compound & space group & theory & remark & ΔE_mix vs. P6322 BaAl2O4 and P6322 BaGa2O4 [meV per atom] \\
\hline
Al1 Ba1 Ga1 O4 & P63 & r2SCAN & doubtful: the cell and its end members may not have kept one structure & 2.223 \\